At the PBEsol on rescaled r2SCAN geometries level, an unsupported nanowire of diameter 0.47 nm with its axis along [2-1-10], made of Ti (P6_3/mmc) (3 atoms in one repeat length) (remark: not checked against measurements) shows an energy per atom relative to the bulk crystal at 0 K of 2.085 eV atom⁻¹ and an excess energy normalized by the nominal surface area at 0 K of 2.34 J m⁻². At the DFT (r2SCAN) level, an unsupported nanowire of diameter 0.58 nm with its axis along [110], made of AlNb3 (Pm-3n) (modeled as a periodic Al3Nb8 cell of 11 atoms) (remark: not checked against measurements; partly reconstructed from the ideal cut; magnetic here, unlike the bulk, perhaps spuriously) shows a formation energy per atom relative to the bulk compound at 0 K (chemical potential of excess atoms taken from aluminum metal) of 1.727 eV atom⁻¹ and an E_excess/A_nominal at 0 K (surplus atoms vs. metallic Al) of 2.27 J m⁻².